## MoSi2 (molybdenum disilicide) (I4/mmm), point defect V_Mo
RPBE results
remark: the same calculation in r2SCAN missed its lab check on diffusion in compounds; uses lower magnetic states in which it wasn't relaxed; may not be converged with the cell's size
effective energy of formation of the defect at 300 °C, stoichiometric crystal: 2.11 eV

## W adatom on the Si/W-terminated (110) surface of C11b WSi2, ideal cut
DFT-PBEsol results
remark: not checked against measurements; its lowest form is W on Si's site plus Si adatom; this ideal face wouldn't be stable in equilibrium; may not be converged with the cell's size
effective formation energy (stoichiometric bulk reference, 300 °C): 1.87 eV